Calculated properties

ωB97M-V//ωB97X-D3(BJ) gives SiH₃N(CH₃)₂(g) + CH₃SH(g) → SiH₂(N(CH₃)₂)(SCH₃)(g) + H₂(g) a ΔH of reaction at 298 K of -56.9 kJ mol⁻¹, a ΔG_rxn (100 °C, 1 bar) of -39.9 kJ mol⁻¹, a ΔG_rxn (200 °C, 1 bar) of -35.0 kJ mol⁻¹, a ΔG_rxn (300 °C, 1 bar) of -30.3 kJ mol⁻¹ and a ΔG_rxn (400 °C, 1 bar) of -25.7 kJ mol⁻¹.
PW6B95-D3(BJ)//ωB97X-D3(BJ) gives the gas-phase oxidative addition of HBr to RhCl(CO)₂ to form RhHBrCl(CO)₂ (remark: the same calculation in ωB97M-V missed its lab check on transition metals' reaction enthalpies) a ΔH of reaction at 298 K of -49.6 kJ mol⁻¹.
PBE0-D3(BJ)//ωB97X-D3(BJ) gives the gas-phase insertion pathway from B(CH₃)₃ + GeH₂ to CH₃B(CH₃)GeH₂CH₃ a ΔH of reaction at 298 K of -137.4 kJ mol⁻¹.
PW6B95-D3(BJ)//ωB97X-D3(BJ) gives the reaction Zr(N(CH₃)₂)4(g) + SiH₄(g) → Zr(N(CH₃)₂)3(SiH₃)(g) + HN(CH₃)₂(g) (remark: not checked against measurements) a ΔH of reaction at 298 K of 73.3 kJ mol⁻¹.
CCSD(T)//ωB97X-D3(BJ) gives the gas-phase insertion pathway from IrH(CO)₄ + SiF₂ to Ir(SiHF₂)(CO)₄ (remark: the same calculation in ωB97M-V missed its lab check on transition metals' reaction enthalpies) a ΔH of reaction at 298 K of -180.2 kJ mol⁻¹.
ωB97M-V//ωB97X-D3(BJ) gives the gas-phase conversion of SiHCl₃ to SiHCl₂OCH₂CH₃ via protonolysis by CH₃CH₂OH with release of HCl a ΔH of reaction at 298 K of -28.7 kJ mol⁻¹, a ΔG_rxn (100 °C, 1 bar) of -21.8 kJ mol⁻¹, a ΔG_rxn (200 °C, 1 bar) of -19.2 kJ mol⁻¹, a ΔG_rxn (300 °C, 1 bar) of -16.7 kJ mol⁻¹ and a ΔG_rxn (400 °C, 1 bar) of -14.1 kJ mol⁻¹.
PBE0-D3(BJ)//ωB97X-D3(BJ) predicts that the gas-phase formation of BBr₂I and SiH₂BrI from BBr₃ and SiH₂I₂ via ligand exchange (remark: not checked against measurements) has a ΔH of reaction at 298 K of 7.1 kJ mol⁻¹.
PBE0-D3(BJ)//ωB97X-D3(BJ) gives the addition reaction RuOF₄ + HI → Ru(OH)F₄I in the gas phase (remark: not checked against measurements; spin-contaminated) a ΔH of reaction at 298 K of -67.5 kJ mol⁻¹.
ωB97M-V//ωB97X-D3(BJ) gives the gas-phase insertion pathway from Ta(CH₃)₃Cl₂ + SiHCl to Ta(SiHCl₂)(CH₃)₃Cl (remark: this method missed its lab check on transition metals' reaction enthalpies) a ΔH of reaction at 298 K of -119.2 kJ mol⁻¹, a ΔG_rxn (100 °C, 1 bar) of -56.4 kJ mol⁻¹, a ΔG_rxn (200 °C, 1 bar) of -39.7 kJ mol⁻¹, a ΔG_rxn (300 °C, 1 bar) of -23.2 kJ mol⁻¹ and a ΔG_rxn (400 °C, 1 bar) of -7.0 kJ mol⁻¹.
PBE0-D3(BJ)//ωB97X-D3(BJ) gives the gas-phase formation of MoClF₄ and SiCl₃F from MoF₅ and SiCl₄ via ligand exchange (remark: not checked against measurements) a ΔH of reaction at 298 K of -52.4 kJ mol⁻¹.
PW6B95-D3(BJ)//ωB97X-D3(BJ) gives the homogeneous gas-phase addition reaction Ta((CH₃)₃CN)(N(CH₃)₂)3 + SiH₂Cl₂ → Ta(SiH₂ClNC(CH₃)₃)(N(CH₃)₂)3Cl (remark: not checked against measurements) a ΔH of reaction at 298 K of -114.6 kJ mol⁻¹.
CCSD(T)//ωB97X-D3(BJ) gives the gas-phase insertion pathway from Ta(CH₃)₃Cl₂ + SiCl₂ to Ta(SiCl₃)(CH₃)₃Cl (remark: the same calculation in ωB97M-V missed its lab check on transition metals' reaction enthalpies) a ΔH of reaction at 298 K of -76.3 kJ mol⁻¹.
PW6B95-D3(BJ)//ωB97X-D3(BJ) gives the gas-phase formation of MoH₂F₄ and AlH₂F from MoHF₅ and AlH₃ via ligand exchange (remark: not checked against measurements; a species has a lower, rearranged form) a ΔH of reaction at 298 K of -134.5 kJ mol⁻¹.
PW6B95-D3(BJ)//ωB97X-D3(BJ) predicts that the gas-phase formation of MoO(C₂H₅)F₃ and Al(C₂H₅)₂F from MoOF₄ and Al(C₂H₅)₃ via ligand exchange (remark: not checked against measurements) has a ΔH of reaction at 298 K of -102.5 kJ mol⁻¹.
PW6B95-D3(BJ)//ωB97X-D3(BJ) predicts that gas-phase MoO₂F₂ + (CH₃)₂NNH₂ ⟶ MoO₂(CH₃N(CH₃)NH)F + HF (remark: the same calculation in ωB97M-V missed its lab check on transition metals' reaction enthalpies) has a ΔH of reaction at 298 K of 1.7 kJ mol⁻¹.
PW6B95-D3(BJ)//ωB97X-D3(BJ) predicts that the gas-phase protolysis In(CH3)2(OH) + H2O → In(CH3)(OH)2 + CH4 has a ΔH of reaction at 298 K of -55.7 kJ mol⁻¹.
r2SCAN-D4//ωB97X-D3(BJ) gives the gas-phase ligand exchange Ru(acac)2(CO)2 + AlCl3 → Ru(acac)Cl(CO)2 + Al(acac)Cl2 (acac: acetylacetonate) (remark: not checked against measurements) a ΔH of reaction at 298 K of -67.8 kJ mol⁻¹.
CCSD(T)//ωB97X-D3(BJ) predicts that the gas-phase ligand exchange MgCp2 + Al(CH3)3 → Mg(CH3)Cp + Al(CH3)2Cp (remark: not checked against measurements) has a ΔH of reaction at 298 K of 95.3 kJ mol⁻¹.
PBE0-D3(BJ)//ωB97X-D3(BJ) predicts that the gas-phase protolysis Pt(MeCp)(CH3)I2 + HI → Pt(MeCp)I3 + CH4 (remark: the same calculation in ωB97M-V missed its lab check on transition metals' reaction enthalpies) has a ΔH of reaction at 298 K of -86.4 kJ mol⁻¹.
CCSD(T)//ωB97X-D3(BJ) predicts that the gas-phase conversion of Nb(NH₂)₂F₃ to Nb(NH₂)₃F₂ via protonolysis by NH₃ with release of HF (remark: the same calculation in ωB97M-V missed its lab check on transition metals' reaction enthalpies) has a ΔH of reaction at 298 K of 81.1 kJ mol⁻¹.
PW6B95-D3(BJ)//ωB97X-D3(BJ) gives the gas-phase conversion of Pt(CH₃)₂(CO)₂ to Pt(CH₃)I(CO)₂ via protonolysis by HI with release of CH₄ (remark: the same calculation in ωB97M-V missed its lab check on transition metals' reaction enthalpies) a ΔH of reaction at 298 K of -139.2 kJ mol⁻¹.
PW6B95-D3(BJ)//ωB97X-D3(BJ) gives the gas-phase ligand exchange MoH(O)2Br + AlH3 → MoH2(O)2 + AlH2Br (remark: not checked against measurements) a ΔH of reaction at 298 K of -5.0 kJ mol⁻¹.
ωB97M-V//ωB97X-D3(BJ) predicts that the gas-phase ligand exchange ZrF4 + SiH(CH3)3 → ZrHF3 + SiF(CH3)3 (remark: not checked against measurements) has a ΔH of reaction at 298 K of 61.9 kJ mol⁻¹, a ΔG_rxn (100 °C, 1 bar) of 57.7 kJ mol⁻¹, a ΔG_rxn (200 °C, 1 bar) of 56.5 kJ mol⁻¹, a ΔG_rxn (300 °C, 1 bar) of 55.3 kJ mol⁻¹ and a ΔG_rxn (400 °C, 1 bar) of 54.0 kJ mol⁻¹.
PBE0-D3(BJ)//ωB97X-D3(BJ) predicts that MoOF₄(g) + (CH₃)₃CNH₂(g) → MoO((CH₃)₃CNH)F₃(g) + HF(g) (remark: the same calculation in ωB97M-V missed its lab check on transition metals' reaction enthalpies) has a ΔH of reaction at 298 K of 3.4 kJ mol⁻¹.
ωB97M-V//ωB97X-D3(BJ) predicts that the gas-phase insertion pathway from MoBr₄ + SiF₂ to Mo(SiBrF₂)Br₃ (remark: this method missed its lab check on transition metals' reaction enthalpies) has a ΔH of reaction at 298 K of -131.6 kJ mol⁻¹, a ΔG_rxn (100 °C, 1 bar) of -71.7 kJ mol⁻¹, a ΔG_rxn (200 °C, 1 bar) of -55.1 kJ mol⁻¹, a ΔG_rxn (300 °C, 1 bar) of -38.5 kJ mol⁻¹ and a ΔG_rxn (400 °C, 1 bar) of -22.0 kJ mol⁻¹.
PW6B95-D3(BJ)//ωB97X-D3(BJ) predicts that the gas-phase abstraction IrCl3 + SiCl3 → IrCl2 + SiCl4 (remark: the same calculation in ωB97M-V missed its lab check on transition metals' reaction enthalpies; strong spin-orbit coupling is left out) has a ΔH of reaction at 298 K of -206.0 kJ mol⁻¹.
r2SCAN-D4//ωB97X-D3(BJ) gives the gas-phase formation of TiH₃Cl and AlH₂Cl from TiH₂Cl₂ and AlH₃ via ligand exchange (remark: not checked against measurements) a ΔH of reaction at 298 K of 50.8 kJ mol⁻¹.
PW6B95-D3(BJ)//ωB97X-D3(BJ) gives the gas-phase conversion of MoCl₃F₂ to MoCl₂F₃ via protonolysis by HF with release of HCl (remark: the same calculation in ωB97M-V missed its lab check on transition metals' reaction enthalpies) a ΔH of reaction at 298 K of 0.4 kJ mol⁻¹.
PBE0-D3(BJ)//ωB97X-D3(BJ) predicts that the gas-phase conversion of Ta(OH)₂F₃ to Ta(OH)₃F₂ via protonolysis by H₂O with release of HF (remark: the same calculation in ωB97M-V missed its lab check on transition metals' reaction enthalpies) has a ΔH of reaction at 298 K of 37.2 kJ mol⁻¹.
r2SCAN-D4//ωB97X-D3(BJ) predicts that the gas-phase protolysis Rh(EtCp)(chd) + CH3OH → Rh(CH3O)(chd) + EtCpH (EtCpH: 1-ethylcyclopentadiene, chd: 1,3-cyclohexadiene) (remark: the same calculation in ωB97M-V missed its lab check on transition metals' reaction enthalpies) has a ΔH of reaction at 298 K of 157.0 kJ mol⁻¹.
CCSD(T)//ωB97X-D3(BJ) predicts that the gas-phase formation of SiH₄ and BH₂F from SiH₃F and BH₃ via ligand exchange (remark: not checked against measurements) has a ΔH of reaction at 298 K of -22.3 kJ mol⁻¹.
PBE0-D3(BJ)//ωB97X-D3(BJ) gives the gas-phase ligand exchange Hf(N(CH3)2)4 + Al(CH3)2Cl → Hf(N(CH3)2)3Cl + Al(N(CH3)2)(CH3)2 (remark: not checked against measurements) a ΔH of reaction at 298 K of -41.3 kJ mol⁻¹.